Simulation summary

AgCuPtO4 [C2/m] / r2SCAN / bandgap calculated with spin–orbit coupling (SOC) 0.00 eV
half-Heusler VRuSb / HSE06+SOC / equilibrium electron-hole pair density of the undoped crystal at 600 K 1.3e+16 per cm³ / equilibrium electron-hole pair density of the undoped crystal at 900 K 8.2e+17 per cm³
orthorhombic Li₅ReN₄ [Pmmn] / r2SCAN / V/N 10.7 Å³/atom
Ta4Co2N [Fd-3m] / r2SCAN / volumetric expansion from zero-point vibrations relative to the static lattice 0.32 % of volume / mean atomic volume Vat (T = 300 K) 13.86 Å³/atom / ρ(300 K) 14.65 g/cc / static bulk modulus 257 GPa / incompressibility at 0 K 254 GPa / incompressibility at 300 K 251 GPa
rhombohedral MnTi(BO₃)₂ [R-3] / HSE06 / ion-clamped dielectric constant 4.07 / index of refraction (n) 2.02 / n_max − n_min 0.134 / reflectance in the transparent region below the gap 0.114 / electronic polarizability volume 11.6 Å³ per formula unit
rhombohedral magnesium hexafluorogermanate [R-3], 600 K / r2SCAN / lattice thermal conductivity κL 3.7 W m-1 K-1 / lattice thermal conductivity without isotope scattering 3.8 W m-1 K-1 / lattice thermal conductivity at a grain size of 100 nm 3.3 W m-1 K-1 / thermal diffusivity α (lattice only) 1.1 mm²/s / CV/V 3.26 MJ/(m³ K) / heat-capacity-weighted relative anharmonic linewidth (% of phonon frequency) 4.9
orthorhombic Ta₂Ni₃S₈ [Pbam], 300 K / r2SCAN / median speed of heat-carrying phonons along the highest-κ direction 2.4 km/s / median relaxation time of heat-carrying phonons along the highest-κ direction 27 ps
trigonal ScSiTe₃ [P-31m], 300 K / r2SCAN+rVV10 / 3rd-order/2nd-order force ratio in percent for thermal displacements with classical statistics 18 / percent 4-phonon contribution to τ⁻¹ of heat-carrying phonons 7 / off-diagonal contribution to lattice thermal conductivity in percent 2
monoclinic Ca₂TiSn₂O₈ [C2/m] / r2SCAN / static εr 16.5
ThCr2Si2-type SrCo₂Si₂ [I4/mmm] / r2SCAN / ρ(300 K) 15.0 μΩ-cm
cubic CuCo₄AlSe₈ [F-43m], 600 K / r2SCAN / phonon frequency at which cumulative κ_lat reaches 50% of the total 49 1/cm / phonon frequency at which cumulative κ_lat reaches 90% of the total 94 1/cm
NbO2 [P21/c] / r2SCAN+SOC (remark: The undoped crystal's own electrons and holes change the coefficient by 10 μV/K or more up to 10¹⁸ per cm³ at 300 K, up to 10²⁰ at 600 K and up to 10²¹ at 900 K, and the second set's often at heavier doping and lower temperature too. Those values, of which some even have their sign reversed, hang on the gap, and on giving electrons and holes the same relaxation time. r2SCAN usually makes a gap too narrow. HSE06 gives these bands a gap of 0.99 eV) / relaxation-time-normalized electrical conductivity of the undoped crystal at 300 K 0.0070 ×10¹⁸ per Ω m s / relaxation-time-normalized electrical conductivity of the undoped crystal at 600 K 0.56 ×10¹⁸ per Ω m s / relaxation-time-normalized electrical conductivity of the undoped crystal at 900 K 2.5 ×10¹⁸ per Ω m s
Ta4CoP [P4/mcc] / PBEsol+SOC / plasma frequency 1.5 eV / square root of the mean-square Fermi velocity 0.19 ×10⁶ m/s / D(EF) including both spins 0.37 per eV per atom / λep 0.28 / λtr 0.29 / phonon energy at which the cumulative transport electron-phonon coupling reaches half its total 15 meV
orthorhombic LiSrSb [Pnma] / r2SCAN+rVV10 and r2SCAN / electron Fröhlich parameter αe 1.04 / polaron binding energy E_pol (electron) 23 meV / electron polaron mass 0.55 m0 / Frohlich coupling strength for holes 0.825 / E_bind of the hole polaron 18 meV / h⁺ polaron eff. mass 0.34 m0
triclinic KNaMnSi₄O₁₀ [P-1] / r2SCAN+U (remark: without LO-TO splitting) / highest Γ-point phonon frequency 1138 1/cm
monoclinic Ba₂Ho(BO₃)₂Cl [P2₁/m] / r2SCAN / NN B–O separation 1.35 Å / NN Ho–O separation 2.24 Å / NN Ba–O separation 2.63 Å / NN Ba–Cl separation 3.17 Å